Computed values

Mn4CoRu3 intermetallic in #123 by DFT (r2SCAN) → average interband dielectric loss factor ε″ over the 800–2500 nm band 49
Rh3Ir2Pt4 in C2/m by DFT (r2SCAN) → average interband dielectric loss factor ε″ over the 800–2500 nm band 78